At the ωB97M-V//r2SCAN+rVV10 level, HNEt2 adsorbed on α-quartz SiO2(0001) with 9.7 geminal silanols per nm² (coverage 0.70 per nm², intact) (remark: the same calculation in r2SCAN+rVV10 missed its lab check; at best metastable, as a reacted form is lower in r2SCAN+rVV10) shows an adsorption energy E_ads (negative = exothermic) of -0.72 eV. According to HSE06-D3//r2SCAN+rVV10, W(NtBu)2(NMe2)2 adsorbed on Si(111), with one H on each top Si atom (coverage 0.65 per nm², intact) (remark: not checked against measurements) has an adsorption energy E_ads (negative = exothermic) of -0.76 eV. According to HSE06-D3//r2SCAN+rVV10, SiF2 adsorbed on amorphous Al2O3 with 7.2 OH per nm² (coverage 0.90 per nm², intact) (remark: not checked against measurements; one small patch, and a learned potential made the glass; the surface is metastable, as it has a lower form; a bond of the surface opens) has an adsorption energy E_ads (negative = exothermic) of -1.80 eV. At the ωB97M-V//r2SCAN+rVV10 level, trimethyl(pyrrolidino)silane adsorbed on amorphous HfO2 with 6.7 OH per nm² (coverage 0.84 per nm², intact) (remark: not checked against measurements; one small patch, and a learned potential made the glass) shows an adsorption energy E_ads (negative = exothermic) of -1.43 eV. At the r2SCAN+rVV10//rev-vdW-DF2 level, adsorbed CF2O on Ru(0001) (remark: the same calculation in rev-vdW-DF2 missed its lab check; some starts fell apart, so it may be short-lived) shows an E_ads (negative if bound) of -1.12 eV and an energy of formation from H2O(g), CH4(g), HF(g) and H2(g) of 1.88 eV.